DFT results

* monoclinic hafnium oxide [P21/c, #14], nearest-neighbor Y(Hf)–F(O) pair, charge +1, spin 1/2, on the O site with 3 Hf at a mean 2.08 Å, about C1 symmetry, nucleus: O with 3 Hf at 2.04 to 2.16 Å, 2.83 Å from the atom with the most spin: DD-PBE0 on HSE06 geometries (remark: the sign means little, as η is near 1) CQ(¹⁷O) -1.08 MHz